Computed values

amorphous oxide of Ga and Zn in the atomic ratio 5:1, Ga atom (with a share of the trapped electrons; neighbours O at 1.87, 1.88 and 1.90 Å; nearest metal Ga at 2.46 Å; 1.63 Å from the defect) at an O vacancy (charge 0; the missing O was bonded to 3 Ga; nearest metals Ga at 1.5 Å, Ga at 1.6 Å, Ga at 2.1 Å, Ga at 3.6 Å and Ga at 3.7 Å) / LAK on r²SCAN geometries (remark: such values missed their lab check; a learned potential made the glass) / quadrupole coupling C_Q of ⁷¹Ga: 23.0 MHz / field-gradient asymmetry η: 0.82